We ran r2SCAN on an O atom (bonded to 1 Ga and 3 Zn; 3.62 Å from the defect) at interstitial H (charge +1; as a hydroxyl; nearest metals Ga at 2.4 Å, Ga at 2.4 Å, Zn at 2.4 Å, Ga at 2.7 Å and Zn at 2.8 Å) in In-Ga-Zn oxide (amorphous, 1:2:1 metal atomic ratio) (remark: such values missed their lab check; a learned potential made the glass) and found that its quadrupole coupling C_Q of ¹⁷O is -2.27 MHz and its field-gradient asymmetry η is 0.26. We ran r2SCAN on a freestanding 0.79-nm-diameter nanowire oriented along the [100] direction of NiAl in Pm3̄m (12 atoms per repeat, as Al6Ni6) (remark: magnetic here, unlike the bulk, perhaps spuriously) and found that its mean change in bond length on relaxing from the ideal cut is -1.6 % and its largest distance between nuclei across the wire is 6.9 Å. We ran DD-PBE0 on HSE06 geometries on a vacancy of Ge next to a vacancy of Ge in diamond-cubic Ge in Fd-3m (at the measured lattice, charge -1, spin 1/2, about Cs symmetry, nucleus: Ge with 3 Ge at 2.48 to 2.50 Å, with the most spin, mean of 2 alike) (remark: this charge is never the stable one; may be spin-contaminated) and found that its net spin on the atom (in its Voronoi cell) is 0.129 electrons. We ran optB88-vdW//r2SCAN+rVV10 on iodoethane adsorbed on clean Cu(111) (0.88 nm² cell) (remark: not checked against measurements) and found that its molecular adsorption energy (negative if bound) is -0.70 eV. When V_O with 2 added H near the a-Al₂O₃/a-InGa₃Zn₂O₈ interface (2.6 Å into the amorphous InGa3Zn2O8 from interface 1) is calculated with r2SCAN (remark: one site in one model; includes a wider rearrangement of the stack; a lower structure may be missing; not checked against measurements), the binding energy (positive if bound) relative to 2 separate atoms of interstitial H 5.5 Å into the amorphous InGa3Zn2O8 (Fermi level at the CBM of amorphous InGa3Zn2O8) is -0.44 eV. When the band of the twist of CH2 bonded to C and Si (mixed with the rock of CH3 bonded to C; the higher in wavenumber of 2 such; one mode per cell) at the reacting site after the step N-H* + Si(nPr)Cl3 → N-Si(nPr)Cl2* + HCl on β-Si₃N₄(0001) with 6.0 NH₂/nm² and 6.0 NH/nm² (1.5 nm² cell) is calculated with r2SCAN+rVV10 (remark: not checked against measurements; the product may have lower forms), the infrared intensity (per cell, field normal to the surface) is 2.2 km/mol. When the point defect N_Ga in GaN (charge +2, Cs symmetry, atom: the defect's N, with 3 N as neighbours) is calculated with r2SCAN, the on-site force constant (stiffest axis, with all other atoms held) is 48.2 eV/Å², the on-site force constant (middle axis, with all other atoms held) is 32.6 eV/Å² and the on-site force constant (softest axis, with all other atoms held) is 14.0 eV/Å². We ran r2SCAN on an O atom (bonded to 3 Zn; 3.45 Å from the defect) at an O vacancy holding two H (charge +2; as one H on metal and a hydroxyl; the missing O was bonded to 4 Zn; nearest metals Zn at 2.1 Å, Zn at 2.2 Å, Zn at 2.3 Å, Zn at 2.8 Å and Zn at 3.7 Å) in non-crystalline Ga-Zn oxide of metal composition Ga:Zn = 1:5 (remark: not checked against measurements; a learned potential made the glass; without the cell's charged background, about 0.2 eV higher per unit of positive charge; with the core hole its sign may differ) and found that its initial-state O 1s binding-energy shift (relative to its element's mean in the defect-free film) is -0.84 eV and its initial-state O 1s binding-energy shift (relative to the same atom without the defect) is 0.10 eV. When the reaction O-SiH(NMe2)2* → O-SiH(NMeCH2)* + HNMe2 (hydrogen transfer between ligands; following O-H* + SiH(NMe2)3 → O-SiH(NMe2)2* + HNMe2; the grafted Si is bonded to one O of the surface) on amorphous SiO₂ surface bearing 4.1 OH groups per nm² (1.45 nm² cell) is calculated with ωB97M-V//r2SCAN+rVV10 with a CCSD(T) cluster correction (remark: not checked against measurements; one patch of a glass that a learned potential made; other bonds change too), the reverse barrier (from the adsorbed products) is 1.18 eV and the overall barrier (largest rise from any state to a later one, desorption included) is 2.97 eV. When an inhibitor layer of bis(dimethylamino)dimethylsilane (bound by SiMe2(NMe2)2 → SiC4H12N* + C2H6N*) on bare TiN(100) (1.78 nm² cell) is calculated with RPBE//r2SCAN+rVV10 (remark: r2SCAN+rVV10 missed its lab check on layers' densities and losses), the saturation coverage (until sites run out or further molecules gain over 0.5 eV less than the first) is 1.1 molecules per nm². When F₂ adsorbed on hydroxylated rutile SnO₂(110), with 4.7 terminal OH and 4.7 bridging OH per nm² (coverage 0.78 per nm², intact) is calculated with rev-vdW-DF2//r2SCAN+rVV10 (remark: not checked against measurements; depends on the slab's thickness; at best metastable, as a reacted form is lower in r2SCAN+rVV10), the adsorption energy (negative if bound) is -0.35 eV. When gaseous tBuNHNH2 (name: tert-butylhydrazine) is calculated with binary-encounter-Bethe (BEB) theory on Hartree-Fock orbitals with an ωB97M-V threshold, the peak total electron-impact ionization cross section is 15.5 Å².